Simulation summary

crystal  space group  system  functional  formation energy [eV atom⁻¹]
Pb31PdSe32 (lead palladium selenide)  C2/m, monoclinic  -  HSEsol  -0.57
LiBTeO5  Cc  -  r2SCAN  -1.77
BaAu4 intermetallic  P63/mmc, hexagonal  -  r2SCAN  -0.36
FeBeSi (iron beryllium silicide)  I4mm, tetragonal  -  r2SCAN  -0.25
Nb2Fe3Al3 intermetallic  R-3m, rhombohedral  -  r2SCAN  -0.28
KGdO2 (potassium gadolinium oxide)  R-3m, rhombohedral  -  r2SCAN  -2.92
KNbW6S14 (potassium niobium tungsten sulfide)  P-6, hexagonal  -  r2SCAN+rVV10  -1.02
MgAl2SiC3  Pmmn  -  r2SCAN  -0.16
Au3InSb2 (gold indium antimonide)  I4/mmm, tetragonal  -  r2SCAN  -0.10
LuInF6 (lutetium indium fluoride)  Pmn21, orthorhombic  -  r2SCAN  -3.59
Rb3Lu2Sc7Te12  C2/m  -  PBEsol  -1.24
CuLa3SiTe7  P63, hexagonal  -  r2SCAN  -1.25
ZnAl3SnP5 (zinc aluminum tin phosphide)  P1, triclinic  -  r2SCAN  -0.55
SmCoAl  Pnma  -  r2SCAN  -0.29
Mg3Ta2Mo2Si2N10  P-3m1  no spin  r2SCAN  -1.14
CsCuSnO3 (cesium copper tin oxide)  C2/c, monoclinic  -  r2SCAN+rVV10  -1.42
Ca15Mg6Sb4As2S12  C2/m  -  r2SCAN+rVV10  -1.78
K3AuO2 (potassium gold oxide)  C2/c, monoclinic  -  r2SCAN  -1.13
LaCo9Si4 (lanthanum cobalt silicide)  I4/mcm, tetragonal  -  r2SCAN  -0.39
Al16Cu15InS16Te16  P1, triclinic  no spin  B3LYP  -0.79
Mg4CdS5 (magnesium cadmium sulfide)  I4/m, tetragonal  -  r2SCAN  -1.47
Ba2La3Ru3 intermetallic  P63/mcm, hexagonal  -  r2SCAN+rVV10  0.02
KMn5Ge3 (potassium manganese germanide)  P4/mmm, tetragonal  -  r2SCAN  -0.13
Rh2InPb3 intermetallic  Fmm2, orthorhombic  -  r2SCAN  -0.18